{"compound": "*MoOBr2 → *MoBr2 + *O over Mo(110)", "method": "harmonic transition-state theory on RPBE//rev-vdW-DF2", "remark": "the saddle has no imaginary mode on a rigid slab; the barrier may be too low, as DFT didn't follow the whole path", "log10 k_fwd (s⁻¹) at 200 °C": 12.3, "log10 k_fwd (s⁻¹) at 300 °C": 12.3, "log10 k_fwd (s⁻¹) at 400 °C": 12.3, "log10 of the reverse rate constant in s⁻¹ at 300 °C, per site at unit coverages": 4.1}
{"compound": "the reaction NCH2CHN* → NCHCHN* + H* on Al/Ni-terminated NiAl(110)", "method": "harmonic transition-state theory on rev-vdW-DF2", "remark": "this method missed its lab check on barriers", "log10 k_fwd (s⁻¹) at 200 °C": 4.7, "log10 k_fwd (s⁻¹) at 300 °C": 6.2, "log10 k_fwd (s⁻¹) at 400 °C": 7.3, "log10 of the reverse rate constant in s⁻¹ at 300 °C, per site at unit coverages": 3.9}
{"compound": "reaction of adsorbed cyclo[CCCH2CH2CCHCH2CH2] with adsorbed O to adsorbed cyclo[CCCH2CH2CHCCH2CH] and OH on Ir(211)", "method": "harmonic transition-state theory on r²SCAN+rVV10//rev-vdW-DF2", "remark": "the same calculation in rev-vdW-DF2 missed its lab check on barriers; the barrier may be too low, as DFT didn't follow the whole path", "log10 of the forward reaction rate per site in s⁻¹ at unit coverages and 200 °C": -9.3, "log10 of the forward reaction rate per site in s⁻¹ at unit coverages and 300 °C": -5.4, "log10 of the forward reaction rate per site in s⁻¹ at unit coverages and 400 °C": -2.6, "log10 of the reverse rate constant in s⁻¹ at 300 °C, per site at unit coverages": -5.8}
{"compound": "Mo(NH)F2* rearrangement to Mo(HF)NF* over Mo/N-terminated β-Mo2N(001)", "method": "harmonic transition-state theory on optB88-vdW//rev-vdW-DF2", "remark": "the same calculation in rev-vdW-DF2 missed its lab check on barriers; no saddle, and the path may rise further", "log10 k_fwd (s⁻¹) at 200 °C": -5.0, "log10 k_fwd (s⁻¹) at 300 °C": -1.6, "log10 k_fwd (s⁻¹) at 400 °C": 0.7}
{"compound": "reaction Ru(C6H6)(chd)* → Ru(chd)* + C6H6* on Ru(0001) precovered with 1.3 chd per nm²", "system": "1.59 nm² cell, chd: 1,3-cyclohexadiene", "method": "harmonic transition-state theory on RPBE//rev-vdW-DF2", "remark": "the search may have missed a lower arrangement of the layer; the path may rise further; only an estimate, as no saddle converged; may be too fast, as any rise to the separated fragments isn't counted; the reactant is unbound in this method, so this means little", "log10 k_fwd (s⁻¹) at 200 °C": 0.0, "log10 k_fwd (s⁻¹) at 300 °C": 2.2, "log10 k_fwd (s⁻¹) at 400 °C": 3.8}
{"compound": "the reaction CH2CH* → CH2C* + H* on Si-terminated TiSi(210) (axes b < c < a)", "method": "harmonic transition-state theory on r²SCAN+rVV10//rev-vdW-DF2", "remark": "the same calculation in rev-vdW-DF2 missed its lab check on barriers", "log10 k_fwd (s⁻¹) at 200 °C": 4.4, "log10 k_fwd (s⁻¹) at 300 °C": 6.0, "log10 k_fwd (s⁻¹) at 400 °C": 7.1, "log10 of the reverse rate constant in s⁻¹ at 300 °C, per site at unit coverages": 8.1}
{"compound": "conversion of adsorbed Ti(NH)F to adsorbed Ti(HF)N on the N/Ti-terminated TiN(100) surface", "method": "harmonic transition-state theory on optB88-vdW//rev-vdW-DF2", "remark": "the same calculation in rev-vdW-DF2 missed its lab check on barriers; probably too high; no saddle, and the path may rise further; a reactant or product has no intact minimum", "log10 k_fwd (s⁻¹) at 200 °C": -15.9, "log10 k_fwd (s⁻¹) at 300 °C": -10.6, "log10 k_fwd (s⁻¹) at 400 °C": -6.9}
{"compound": "the reaction Al(CH3)Br* → AlBr* + CH3* on Al-terminated Al3Ta(110)", "method": "harmonic transition-state theory on r²SCAN+rVV10//rev-vdW-DF2", "remark": "the same calculation in rev-vdW-DF2 missed its lab check on barriers; the saddle has no imaginary mode on a rigid slab", "log10 k_fwd (s⁻¹) at 200 °C": 4.1, "log10 k_fwd (s⁻¹) at 300 °C": 5.8, "log10 k_fwd (s⁻¹) at 400 °C": 6.8}
{"compound": "the reaction HI* + O* → OH* + I* on W(110)", "method": "harmonic transition-state theory on rev-vdW-DF2", "remark": "this method missed its lab check on barriers", "log10 of the forward reaction rate per site in s⁻¹ at unit coverages and 200 °C": 11.1, "log10 of the forward reaction rate per site in s⁻¹ at unit coverages and 300 °C": 11.4, "log10 of the forward reaction rate per site in s⁻¹ at unit coverages and 400 °C": 11.6, "log10 of the reverse rate constant in s⁻¹ at 300 °C, per site at unit coverages": 3.0}
{"compound": "the reaction CH2CNC* → CH2C* + CN* on Ni(111)", "method": "harmonic transition-state theory on RPBE//rev-vdW-DF2", "log10 k_fwd (s⁻¹) at 200 °C": 9.5, "log10 k_fwd (s⁻¹) at 300 °C": 10.3, "log10 k_fwd (s⁻¹) at 400 °C": 10.8, "log10 of the reverse rate constant in s⁻¹ at 300 °C, per site at unit coverages": 4.4}
{"compound": "dissociation of adsorbed AlH2(N(CH3)3) into adsorbed AlH(N(CH3)3) and an adsorbed H atom on the (0001) surface of Co", "method": "harmonic transition-state theory on rev-vdW-DF2", "remark": "this method missed its lab check on barriers", "log10 k_fwd (s⁻¹) at 200 °C": 13.0, "log10 k_fwd (s⁻¹) at 300 °C": 13.1, "log10 k_fwd (s⁻¹) at 400 °C": 13.1, "log10 of the reverse rate constant in s⁻¹ at 300 °C, per site at unit coverages": 11.9}
{"compound": "the reaction MoF6* → MoF5* + F* on Si-terminated hexagonal MoSi2(10-11)", "method": "harmonic transition-state theory on optB88-vdW//rev-vdW-DF2", "remark": "the same calculation in rev-vdW-DF2 missed its lab check on barriers; the surface itself rearranges", "log10 k_fwd (s⁻¹) at 200 °C": 5.1, "log10 k_fwd (s⁻¹) at 300 °C": 6.3, "log10 k_fwd (s⁻¹) at 400 °C": 7.1, "log10 of the reverse rate constant in s⁻¹ at 300 °C, per site at unit coverages": 0.8, "log10 of the fraction of gas-phase collisions with the surface that lead to reaction at 300 °C": 0.0}
{"compound": "MeC(NMe)2* + CH3CH2OH* → MeC(NMe)(NHMe)* + CH3CH2O* on Rh(111)", "system": "HMe-amd: N,N'-dimethylacetamidine, Me-amd: N,N'-dimethylacetamidinate", "method": "harmonic transition-state theory on r²SCAN+rVV10//rev-vdW-DF2", "remark": "the same calculation in rev-vdW-DF2 missed its lab check on barriers; the slab's lower magnetic state isn't used", "log10 of the forward reaction rate per site in s⁻¹ at unit coverages and 200 °C": 9.7, "log10 of the forward reaction rate per site in s⁻¹ at unit coverages and 300 °C": 9.8, "log10 of the forward reaction rate per site in s⁻¹ at unit coverages and 400 °C": 9.9, "log10 of the reverse rate constant in s⁻¹ at 300 °C, per site at unit coverages": 9.9}
{"compound": "the reaction Si3H8* + F* → SiH3SiH2SiH2* + HF* on Ru/Si-terminated CsCl-type RuSi(110)", "method": "harmonic transition-state theory on optB88-vdW//rev-vdW-DF2", "remark": "the same calculation in rev-vdW-DF2 missed its lab check on barriers; an adsorbate has partly split; a lower minimum lies just before the saddle", "log10 of the forward reaction rate per site in s⁻¹ at unit coverages and 200 °C": -2.2, "log10 of the forward reaction rate per site in s⁻¹ at unit coverages and 300 °C": 0.5, "log10 of the forward reaction rate per site in s⁻¹ at unit coverages and 400 °C": 2.3}
{"compound": "the reaction CH2CH* → CH2C* + H* on Ni/Si-terminated NiSi(010) (axes b < a < c)", "method": "harmonic transition-state theory on rev-vdW-DF2", "remark": "this method missed its lab check on barriers; the barrier may be too low, as DFT didn't follow the whole path", "log10 k_fwd (s⁻¹) at 200 °C": 3.9, "log10 k_fwd (s⁻¹) at 300 °C": 5.5, "log10 k_fwd (s⁻¹) at 400 °C": 6.7, "log10 of the reverse rate constant in s⁻¹ at 300 °C, per site at unit coverages": 4.2}
{"compound": "surface decomposition of CH3CH2CH2CH2* to CH3CH2CH2CH* + H* on the Al termination of θ-CuAl2(001)", "method": "harmonic transition-state theory on rev-vdW-DF2", "remark": "this method missed its lab check on barriers", "log10 k_fwd (s⁻¹) at 200 °C": -1.3, "log10 k_fwd (s⁻¹) at 300 °C": 1.3, "log10 k_fwd (s⁻¹) at 400 °C": 3.1, "log10 of the reverse rate constant in s⁻¹ at 300 °C, per site at unit coverages": 0.7}
{"compound": "the reaction NH2* → NH* + H* on Si-terminated Mo3Si(110)", "method": "harmonic transition-state theory on optB88-vdW//rev-vdW-DF2", "remark": "the same calculation in rev-vdW-DF2 missed its lab check on barriers", "log10 k_fwd (s⁻¹) at 200 °C": -0.8, "log10 k_fwd (s⁻¹) at 300 °C": 1.6, "log10 k_fwd (s⁻¹) at 400 °C": 3.3, "log10 of the reverse rate constant in s⁻¹ at 300 °C, per site at unit coverages": 4.5}
{"compound": "Al(CH3CH(CH2)CH3)3I* + ScI2* → Al(CH3CH(CH2)CH3)2I* + Sc(CH3CH(CH2)CH3)I2* on the Al/Sc-terminated Al3Sc(111) surface", "method": "harmonic transition-state theory on optB88-vdW//rev-vdW-DF2", "remark": "the same calculation in rev-vdW-DF2 missed its lab check on barriers; an adsorbate has partly split; the saddle is only one stage's, and another may be higher; the barrier may be too low, as DFT didn't follow the whole path; DFT didn't follow the whole path", "log10 of the forward reaction rate per site in s⁻¹ at unit coverages and 200 °C": 9.9, "log10 of the forward reaction rate per site in s⁻¹ at unit coverages and 300 °C": 10.4, "log10 of the forward reaction rate per site in s⁻¹ at unit coverages and 400 °C": 10.7, "log10 of the reverse rate constant in s⁻¹ at 300 °C, per site at unit coverages": 3.3}
{"compound": "bond scission of adsorbed C2H5 that gives CH3* and CH2* on Si-terminated C54-type TiSi2(111)", "method": "harmonic transition-state theory on optB88-vdW//rev-vdW-DF2", "remark": "the same calculation in rev-vdW-DF2 missed its lab check on barriers", "log10 k_fwd (s⁻¹) at 200 °C": -6.3, "log10 k_fwd (s⁻¹) at 300 °C": -2.8, "log10 k_fwd (s⁻¹) at 400 °C": -0.4, "log10 of the reverse rate constant in s⁻¹ at 300 °C, per site at unit coverages": -0.5}
{"compound": "SiHCl3(ads) → SiCl3(ads) + H(ads) on Ni-terminated δ-Ni2Si(100) (axes b < a < c)", "method": "harmonic transition-state theory on RPBE//rev-vdW-DF2", "remark": "it probably has a faster way to split", "log10 k_fwd (s⁻¹) at 200 °C": 12.6, "log10 k_fwd (s⁻¹) at 300 °C": 12.7, "log10 k_fwd (s⁻¹) at 400 °C": 12.8, "log10 of the reverse rate constant in s⁻¹ at 300 °C, per site at unit coverages": 10.4, "log10 of the fraction of gas-phase collisions with the surface that lead to reaction at 300 °C": 0.0}
{"compound": "MeC(NMe)2* + H2O* → MeC(NMe)(NHMe)* + OH* on Cu(111)", "system": "HMe-amd: N,N'-dimethylacetamidine, Me-amd: N,N'-dimethylacetamidinate", "method": "harmonic transition-state theory on r²SCAN+rVV10//rev-vdW-DF2", "remark": "the same calculation in rev-vdW-DF2 missed its lab check on barriers", "log10 of the forward reaction rate per site in s⁻¹ at unit coverages and 200 °C": 10.9, "log10 of the forward reaction rate per site in s⁻¹ at unit coverages and 300 °C": 10.8, "log10 of the forward reaction rate per site in s⁻¹ at unit coverages and 400 °C": 10.7, "log10 of the reverse rate constant in s⁻¹ at 300 °C, per site at unit coverages": 11.5}
{"compound": "CH3N(CH2)CH3(ads) → CH3N(CH2)CH2(ads) + H(ads) on IrAl(110) with mixed Al/Ir termination", "method": "harmonic transition-state theory on RPBE//rev-vdW-DF2", "log10 k_fwd (s⁻¹) at 200 °C": 6.6, "log10 k_fwd (s⁻¹) at 300 °C": 7.7, "log10 k_fwd (s⁻¹) at 400 °C": 8.4, "log10 of the reverse rate constant in s⁻¹ at 300 °C, per site at unit coverages": 3.6}
{"compound": "reaction Ta((CH3)3CN)* → Ta(CH3C(CH2)(CH3)N)* + H* on Si-terminated TaSi2(10-12)", "method": "harmonic transition-state theory on optB88-vdW//rev-vdW-DF2", "remark": "the same calculation in rev-vdW-DF2 missed its lab check on barriers; the barrier may be too low, as DFT didn't follow the whole path", "log10 k_fwd (s⁻¹) at 200 °C": 3.7, "log10 k_fwd (s⁻¹) at 300 °C": 5.4, "log10 k_fwd (s⁻¹) at 400 °C": 6.5, "log10 of the reverse rate constant in s⁻¹ at 300 °C, per site at unit coverages": 3.9}
{"compound": "*HCO → *CO + *H over Pt(111)", "method": "harmonic transition-state theory on RPBE//rev-vdW-DF2", "log10 k_fwd (s⁻¹) at 200 °C": 9.9, "log10 k_fwd (s⁻¹) at 300 °C": 10.3, "log10 k_fwd (s⁻¹) at 400 °C": 10.6, "log10 of the reverse rate constant in s⁻¹ at 300 °C, per site at unit coverages": 2.5}